DFT results

## Cs2KLaF6 [P21/c]
HSE06 results
calculated Eg^dir: 8.36 eV
calculated electronic band gap Eg with SOC included: 8.31 eV

## ZnP₂S₆ [C2/c, #15]
HSE06 results
calculated Eg^dir: 3.05 eV
calculated electronic band gap Eg with SOC included: 3.05 eV

## YPSe₃S [P1̄, #2]
HSE06 results
calculated Eg^dir: 2.21 eV
calculated electronic band gap Eg with SOC included: 2.16 eV

## lithium cerium fluoride (LiCeF₄) [I4₁/a, #88]
r²SCAN+U results
calculated Eg^dir: 1.99 eV

## lead cerium sulfide (PbCe₄S₈) [C2/m, #12]
HSE06 results
calculated Eg^dir: 1.13 eV

## strontium nickel vanadium oxide (SrNi₂V₂O₈) [I4₁cd, #110]
HSE06 results
calculated Eg^dir: 4.31 eV

## potassium lithium thulium chloride (K₂LiTmCl₆) [P2₁/c, #14]
HSE06 results
remark: 4f levels left out
calculated Eg^dir: 6.99 eV

## RbHg2TcBr8 [P-1]
HSE06 results
calculated Eg^dir: 1.65 eV